Calculated properties

Ta$_2$AlC [P6$_3$/mmc], nitrogen trapped by the aluminum vacancy, nitrogen with 3 Al and 2 Ta in its coordination shell by r²SCAN → smallest ħω of the three localized N modes in a rigid host lattice 69 meV, intermediate ħω of the three localized N modes in a rigid host lattice 71 meV, highest N vibrational frequency ħω in the rigid-lattice approximation 74 meV
gas-phase reaction SiHFI$_2$ + HF → SiF$_2$I$_2$ + H$_2$ by transition-state theory with Eckart tunneling on ωB97M-V//ωB97X-D3(BJ) (remark: this method missed its lab check on rates) → common logarithm of the limiting high-pressure reaction probability per collision at 100 °C -22.1, common logarithm of the limiting high-pressure reaction probability per collision at 200 °C -18.4, common logarithm of the limiting high-pressure reaction probability per collision at 300 °C -15.9, common logarithm of the limiting high-pressure reaction probability per collision at 400 °C -14.2
HfO$_2$:La (Pca2₁, 6.25% cation-site substitution, 1.56% of O sites vacant for charge balance), (111) film, -3% biaxial strain, Hf$_{30}$La$_2$O$_{63}$ SQS cell, homogeneous polarization switching with polar and spacer layers interchanged by HSE06 on r²SCAN+rVV10 geometries → computed E$_g$ (at the transition state) 5.13 eV
bare Pd(111), ordered monolayer of the thiol C6H6S (R-SH → RS* + ½ H2, R = phenyl), 4.36 molecules per nm², 2 per cell by r²SCAN+rVV10 on rev-vdW-DF2 geometries (remark: not checked against measurements; r2SCAN+rVV10's magnetism here may be an artefact) → per-molecule reaction energy ΔE$_r$ (from the uncoated surface and gaseous reactant, ΔE$_r$ < 0 favorable) -1.97 eV, work function of the bare surface 5.34 eV
MoP [P$\bar{6}$m2], Ni$_{\mathrm{i}}$ defect by r²SCAN → q$_{Bader}$(Ni) -0.48 e, local magnetic moment on Ni 0 Bohr magnetons, relaxation volume ΔV$_{rel}$ 11.7 Å^3, nearest Ni–P separation 2.04 Å, nearest Ni–Mo separation 2.54 Å
diffusion of the Si vacancy along the Σ9 (221)[1-10] symmetric tilt grain boundary in fluorite CoSi2 by RPBE (remark: not checked against measurements) → [1$\bar{1}$0] migration barrier 1.44 eV, [11$\bar{4}$] migration barrier 1.75 eV, migration barrier along the easiest direction, referenced to bulk -0.21 eV, migration barrier in the easiest direction minus the bulk's, plus the segregation energy -1.43 eV
monoclinic HfO2 [P21/c], Sr on Hf's site next to Zr on Hf's site, charge -1, spin 1/2, about C1 symmetry, nucleus: Zr with 7 O at 1.94 to 2.29 Å, part of the defect, 3.84 Å from the atom with the most spin by PBEsol on HSE06 geometries (remark: the isotropic part is numerically unsure by about 3 MHz; the isotropic part lacks core polarization) → ⁹¹Zr isotropic hyperfine coupling constant 0.15 MHz
reaction MoO2(acac)2* → MoO2(CH3C(O)CHC(CH2)O)(acac)* + H* on Mo(321) precovered with 9.0 NH per nm², 1.67 nm² cell, acac: acetylacetonate by RPBE//rev-vdW-DF2 (remark: the layer rearranges into a higher form than its reference, and a lower one may exist; the search may have missed a lower arrangement of the layer; the clean surface was searched harder than the layer; it binds differently on the clean surface) → E$_{TS}$(covered) − E$_{TS}$(clean), both relative to the gas phase 2.91 eV
α-quartz SiO$_2$(0001) with a geminal silanol surface concentration of 9.7 × 10¹⁴ cm⁻², C atom (in a molecule with no bond to the surface; bonded to 2 O and C) of intact adsorbed acetic acid, surface concentration Γ = 0.70 nm⁻² by r²SCAN ΔSCF on r²SCAN+rVV10 geometries (remark: not checked against measurements; less sure, as electrons probably drifted into a level that the hole pulls down) → ΔE$_B$(C 1s) relative to C coordinated by 2 O and one C in AcOH gas 0.34 eV, C 1s BE shift due to final-state effects (ref. C bound to 2 O and C in AcOH vapour) -1.07 eV
amorphous Ga-Zn oxide (Ga:Zn = 5:1), Ga atom (bonded to 4 O; 3.76 Å from the defect) at an O vacancy with one H 2.8 Å away (charge -1; as H on metal; the missing O was bonded to 3 Ga; the metals nearest to the vacant site are Ga at 1.5 Å, Ga at 1.6 Å, Ga at 2.3 Å, Ga at 2.9 Å and Ga at 3.1 Å) by LAK on r²SCAN geometries (remark: such values missed their lab check; a learned potential made the glass; metals trap two of the electrons) → ⁷¹Ga QCC (C_Q) 24.4 MHz
monoclinic ZrO$_2$, Y$_{\mathrm{Zr}}$–Hf$_{\mathrm{Zr}}$ complex, charge +1, spin 1, about C1 symmetry, nucleus: Zr with 7 O at 2.09 to 2.18 Å, 2.18 Å from the atom with the most spin by DD-PBE0 on HSE06 geometries → Voronoi atomic spin population ρ -0.033 electrons
bare Ir(111) surface, band of the rock of CH3 bonded to Ir (2 modes per cell) at the reacting site before the step Me* + H* → CH4 (earlier: CH4 dissociates at a bond to H), cell area 1.0 nm² by r²SCAN+rVV10 (remark: such values missed their lab check in r2SCAN+rVV10) → ω$_{harm}$ (intensity-weighted mean) 765 cm^-1, ν̃_harm with H replaced by ²H 564 cm^-1